## Si3NbO8 (space group Cmmm)
MGGAC results
density of states within about 0.4 eV of the Fermi level: 0.113 states/eV per atom

## Ir3Cd7 (space group Im-3m)
MS2 results
density of states within about 0.4 eV of the Fermi level: 0.498 states/eV per atom

## Co2PdPtFe8 (space group C2/m)
optPBE-vdW results
density of states within about 0.4 eV of the Fermi level: 1.033 states/eV per atom
spin polarisation near the Fermi level: -38.86 %
largest spin moment on one atom: 2.575 μB

## Sr4WSnO8 (space group P4/mmm), +1.5% uniaxial strain along [100]
DFT-r2SCAN results
density of states within about 0.4 eV of the Fermi level: 0.199 states/eV per atom
energy relative to the unstrained cell: 2.268 meV/atom
uniaxial stress, positive in tension: 3.464 GPa

## Ir3RuO8 (space group Immm), under uniaxial strain of +1% in the [100] direction
DFT-PBEsol results
density of states within about 0.4 eV of the Fermi level: 0.466 states/eV per atom
energy relative to the unstrained cell: 1.654 meV/atom
uniaxial stress, positive in tension: 5.101 GPa

## Ta2CrGe3C6 (space group P3m1), fixed Ta2TiGe3C6 cell
HISS results
density of states within about 0.4 eV of the Fermi level: 0.142 states/eV per atom
spin polarisation near the Fermi level: 23.97 %
largest spin moment on one atom: 2.603 μB

## V3WSi2C6 (space group P3m1), fixed Nb3WSi2C6 cell
DFT-PBEsol results
density of states within about 0.4 eV of the Fermi level: 0.613 states/eV per atom

## SrMoO3 (space group Imma), +1.6% biaxial strain in the (001) plane
EV93 results
density of states within about 0.4 eV of the Fermi level: 0.403 states/eV per atom

## hexagonal Mg2Ni (space group P6_222), under +0.75% shear between [11-20] and [1-100]
DFT-r2SCAN results
density of states within about 0.4 eV of the Fermi level: 0.474 states/eV per atom
energy relative to the unstrained cell: 0.116 meV/atom
shear stress: 0.305 GPa

## Zr4Ni4LiAg (space group P4/mbm)
DFT-PBEsol results
density of states within about 0.4 eV of the Fermi level: 0.808 states/eV per atom
energy relative to the P4/m order: 3.488 meV/atom

## NbRh (space group Pmma)
HSEsol results
density of states within about 0.4 eV of the Fermi level: 0.687 states/eV per atom

## TaMo3Se8 (space group P-6m2), under biaxial strain of +1.6% in the (0001) plane, other dimensions fixed
r2SCAN+rVV10 results
density of states within about 0.4 eV of the Fermi level: 0.197 states/eV per atom

## Sc4AsTeSe3 (space group P1), ordered variant in Cm
DFT-HSE06 results
density of states within about 0.4 eV of the Fermi level: 0.282 states/eV per atom

## UFeGa5 (space group I4/mmm)
PBEsol+SOC results
density of states within about 0.4 eV of the Fermi level: 0.951 states/eV per atom
largest spin moment on one atom: 1.183 μB
largest orbital moment on one atom, in size: 1.344 μB

## Sn3SSe3Te2 (space group P3m1), P3m1 chemical order, 12% hetero-pairs
PBEsol+D3(BJ) results
density of states within about 0.4 eV of the Fermi level: 0.272 states/eV per atom

## HfPtGe (space group Pnma), fixed WPtGe cell
optB88-vdW results
density of states within about 0.4 eV of the Fermi level: 0.322 states/eV per atom

## Ge6PbSe8 (space group R-3)
DFT-r2SCAN results
density of states within about 0.4 eV of the Fermi level: 0.359 states/eV per atom

## SrMnNiGe2 (space group C2)
DFT-PBEsol results
density of states within about 0.4 eV of the Fermi level: 0.659 states/eV per atom
spin polarisation near the Fermi level: -11.40 %
largest spin moment on one atom: 2.224 μB
energy relative to the I-4m2 order: 12.10 meV/atom

## K2NaYb3S6 (space group C2/m)
DFT-HSE06 results
remark: doubtful: a missing or small moment may come from starting with too little spin, or none
density of states within about 0.4 eV of the Fermi level: 0.590 states/eV per atom

## Sn7Ge4Pb (space group P3m1)
DFT-PBEsol results
density of states within about 0.4 eV of the Fermi level: 0.116 states/eV per atom

## Ni3AuN (space group Pm-3m)
DFT-PBEsol results
density of states within about 0.4 eV of the Fermi level: 1.179 states/eV per atom

## Ge7Si4C3 (space group R3m), biaxial ε∥ = +1.6%, (0001) plane
GFN1-xTB (tight binding) results
density of states within about 0.4 eV of the Fermi level: 0.125 states/eV per atom

## Si2CP4 (space group Aea2)
DFT (LDA) results
density of states within about 0.4 eV of the Fermi level: 0.126 states/eV per atom

## HfRuGe (space group Pnma), -0.5% biaxial strain in the (100) plane
DFT-HSE06 results
density of states within about 0.4 eV of the Fermi level: 0.190 states/eV per atom